Calculated properties

According to r2SCAN, amorphous SiO2/largely crystalline HfO2 with a layer of Mg-Sc oxide containing 50% Mg and 50% Sc (remark: a learned potential made the glass) has a threshold shift of -0.277 V, an added thickness of 1.809 Å and an energy per cation from its crystalline oxide of 0.135 eV.